First-principles data

We ran DFT-HSE06 on Hg3In2S6 (space group R3) and found that its calculated min. direct gap is 1.51 eV, its calculated band gap with SOC is 1.49 eV and its calculated smallest same-k valence-to-conduction gap with SOC is 1.49 eV.
We ran DFT-r2SCAN on ZrNb2Rh5 (space group Pbam) and found that its Bader volume averaged over Zr sites is 12.4 Å3, its Bader volume averaged over Nb sites is 13.2 Å3 and its Bader volume averaged over Rh sites is 17.4 Å3.
When PaTcH5 (space group Immm) is calculated with DFT-r2SCAN, the Bader volume averaged over Pa sites is 18.1 Å3, the Bader volume averaged over Tc sites is 15.5 Å3 and the Bader volume averaged over H sites is 5.0 Å3.
When ZrPS (space group Immm) is calculated with DFT-r2SCAN (remark: metallic, and in good metals electrons carry most of the heat), the K/μ is 1.57, the longitudinal sound velocity is 6.87 km/s, the S-wave velocity VS is 4.03 km/s, the average sound velocity is 4.47 km/s, the Debye temperature is 506 K and the κ_min is 1.2 W/m·K.
When BaInAl (space group Pnma) is calculated with DFT-r2SCAN, the modulus of rigidity (G) is 28.6 GPa, the Young's modulus is 67.9 GPa, the Poisson's ratio (μ) is 0.19, the volumetric mass density is 5.17 g/cm^3, the bulk modulus −V(∂P/∂V) is 35.7 GPa and the Ranganathan–Ostoja-Starzewski anisotropy index is 0.56.
We ran r2SCAN+rVV10 on ZnSb (space group P-1) and found that its σ_abs/V for a small spherical nanoparticle in water at λ = 400–700 nm is 7.4 μm²/μm³ and its σ_abs/V for a small spherical nanoparticle in water at λ = 700–1350 nm is 2.3 μm²/μm³.
When PrCoC2 (space group Cc) is calculated with DFT-r2SCAN, the mean Bader charge on praseodymium atoms is 1.73 e, the mean Bader charge on cobalt atoms is 0.14 e and the mean Bader charge on carbon atoms is -0.94 e.
We ran DFT-r2SCAN on Ta3S4 (space group P63/m) (remark: metallic, and in good metals electrons carry most of the heat) and found that its K/μ is 1.79, its longitudinal sound velocity is 4.64 km/s, its S-wave velocity VS is 2.63 km/s, its average sound velocity is 2.92 km/s, its Debye temperature is 325 K and its κ_min is 0.77 W/m·K.
When hexagonal LuMnO3 (space group P63cm) is calculated with r2SCAN+U, the elastic stiffness C11 is 239 GPa, the elastic stiffness C12 is 125 GPa, the elastic stiffness C13 is 129 GPa, the elastic stiffness C33 is 357 GPa and the elastic stiffness C44 is 105 GPa.
When Ba3Ir4Ga4 (space group I-43m) is calculated with DFT-r2SCAN, the Drude plasma energy ħΩ_p is 2.92 eV, the root-mean-square Fermi velocity is 2.91 ×10⁵ m/s and the product of resistivity and mean free path is 19.0 ×10⁻¹⁶ Ω m².
We ran DFT-r2SCAN on Mg5Pd3Zn (space group P63/mcm) and found that its number of 4d electrons per palladium atom in filled states is 9.7, its occupied Pd 4d band centre relative to EF is -3.14 eV, its number of 3d electrons per zinc atom in filled states is 10 and its occupied Zn 3d band centre relative to EF is -7.61 eV.
We ran r2SCAN+rVV10 on C10H7N5O2 (space group Cc) and found that its electron effective mass along a direction 3° from the reciprocal axis c* is 3.0 m0, its electron effective mass along b is 26 m0 and its effective electron mass at 3° to the a direction is 26 m0.